DFT results

| crystal | case | method | remark | quadrupole coupling C_Q of ¹⁷O [MHz] |
|---|---|---|---|---|
| amorphous InGaZnO4 of low density (4.75 g/cm³) | O atom (bonded to 1 In and 2 Ga; to 1 In, 2 Ga and 1 Zn without the defect; 2.70 Å from the defect) at interstitial H (charge +1; as a hydroxyl; nearest metals Ga at 2.3 Å, Ga at 2.6 Å, In at 2.7 Å, Ga at 2.9 Å and Ga at 3.1 Å) | HSE06 on r2SCAN geometries | such values missed their lab check; a learned potential made the glass; includes a lasting rearrangement of the glass | 4.91 |